DFT results

## tetragonal GaNi₂V(100) slab (I4/mmm), d_slab = 7.8 Å
DFT-LDA results
remark: doubtful: it includes the strain energy of another functional's geometry
surface energy σ: 2.29 J m-2

## rhombohedral ordered Mg₀.₂₅Hg₀.₅Zn₀.₂₅S(112̄0) slab (R3m), d_slab = 10.1 Å
HSE06 hybrid DFT results
surface energy σ: 0.32 J m-2

## orthorhombic Al₂Ir(001) slab (Cmcm), d_slab = 12.4 Å
MACE-MPA-0 (machine-learned potential) results
surface energy σ: 1.42 J m-2

## PtNi2Si4 (R-3m), (11-20) surface, 3.7 Å film
SCAN+rVV10 results
remark: doubtful: it includes the strain energy of another functional's geometry
surface energy σ: 1.82 J m-2

## tetragonal Mg₂BaSi₂(100) slab (I4/mmm), d_slab = 13.8 Å
r2SCAN meta-GGA results
surface energy σ: 0.95 J m-2

## Sr2LuNbO6 (P21/c), (010) surface, 5.8 Å film
MACE-MPA-0 (machine-learned potential) results
surface energy σ: 1.00 J m-2

## HoB12 (Fm-3m), (001) surface, 3.7 Å film
DFT (PBEsol) results
surface energy σ: 3.76 J m-2

## tetragonal NiCo₂(110) slab (I4/mmm), d_slab = 6.9 Å
MEAM (force field) results
surface energy σ: 1.98 J m-2

## Zr3Ti2TaN6 (C2/m), (010) surface, 9.4 Å film
DFT (PBEsol) results
surface energy σ: 2.64 J m-2

## tetragonal WTa₈(100) slab (I4/mmm), d_slab = 4.9 Å
PET-OMAD-S (machine-learned potential) results
surface energy σ: 2.69 J m-2

## tetragonal CuAgHf₂(110) slab (P4mm), d_slab = 14.1 Å
GAM results
remark: doubtful: it includes the strain energy of another functional's geometry
surface energy σ: 1.95 J m-2

## orthorhombic AlPd₅Mg₂(100) slab (Pbam), d_slab = 8.1 Å
vdW-DF2 results
remark: doubtful: it includes the strain energy of another functional's geometry
surface energy σ: 1.12 J m-2

## rhombohedral ordered Cd₀.₄Zn₀.₆Se(112̄0) slab (R3m), d_slab = 8.2 Å
DFT (PBEsol) results
surface energy σ: 0.33 J m-2

## hexagonal NiCa₆As₂(101̄0) slab (P6̄2m), d_slab = 6.8 Å
DFT (PBEsol) results
surface energy σ: 0.58 J m-2

## Pb5S2SeTe2 (Imm2), (010) surface, 9.3 Å film
DFT (PBEsol) results
surface energy σ: 0.24 J m-2

## tetragonal PdTa₂(100) slab (P4/nmm), d_slab = 8.2 Å
r²SCAN+D3(BJ)-ATM results
surface energy σ: 3.01 J m-2

## trigonal GaIrBaO₆(112̄0) slab (P312), d_slab = 5.2 Å
DFT-LDA results
remark: doubtful: it includes the strain energy of another functional's geometry
surface energy σ: 0.81 J m-2

## monoclinic ordered InCl₀.₆I₀.₄(010) slab (C2/m), d_slab = 9.5 Å
HSE06 hybrid DFT results
surface energy σ: 0.06 J m-2

## CuIn2Se3Cl (Cm), (010) surface, 8.2 Å film
DFT-LDA results
remark: doubtful: it includes the strain energy of another functional's geometry
surface energy σ: 0.59 J m-2

## tetragonal AlMoTi₂(110) slab (P4/mmm), d_slab = 13.7 Å
DFT (PBEsol) results
surface energy σ: 2.32 J m-2

## orthorhombic MgSr₂Sb₂(100) slab (Cmc2₁), d_slab = 9.5 Å
SCAN+rVV10 results
remark: doubtful: it includes the strain energy of another functional's geometry
surface energy σ: 0.87 J m-2

## cubic IrMoZrHf(110) slab (F4̄3m), d_slab = 9.2 Å
HSE06 hybrid DFT results
remark: doubtful: it includes the strain energy of another functional's geometry
surface energy σ: 2.53 J m-2

## Ti6In2O (P-3m1), (10-10) surface, 20.3 Å film
r2SCAN meta-GGA results
surface energy σ: 1.75 J m-2

## orthorhombic NiIr₂(001) slab (Immm), d_slab = 11.7 Å
r2SCAN meta-GGA results
surface energy σ: 3.55 J m-2